Q: What does r2SCAN meta-GGA give for the (001) facet of Lu-Co-Cd compound Lu$_3$Co$_2$Cd [P4/mmm]?
A: The energy of adsorption of H$_2$O (r²SCAN meta-GGA) is -0.75 eV, the energy of adsorption of NH$_3$ (r²SCAN meta-GGA) is -0.88 eV and the r2SCAN adsorption energy difference (H$_2$O minus NH$_3$) is 0.13 eV.

Q: What does r2SCAN meta-GGA give for the (001) facet of Y-Co-Cu compound Y$_3$Co$_3$Cu [Cmcm]?
A: The energy of adsorption of H$_2$O (r²SCAN meta-GGA) is -0.86 eV, the energy of adsorption of NH$_3$ (r²SCAN meta-GGA) is -0.91 eV and the r2SCAN adsorption energy difference (H$_2$O minus NH$_3$) is 0.049 eV.

Task: estimate the r2SCAN meta-GGA result for monoclinic Cu$_6$La.
Answer: energy of adsorption of H$_2$O (r²SCAN meta-GGA) -0.86 eV, energy of adsorption of NH$_3$ (r²SCAN meta-GGA) -0.90 eV and r2SCAN adsorption energy difference (H$_2$O minus NH$_3$) 0.037 eV

Q: What does r2SCAN meta-GGA give for the (001) facet of Ni-Au compound NiAu [P4/nmm]?
A: The energy of adsorption of H$_2$O (r²SCAN meta-GGA) is -0.23 eV.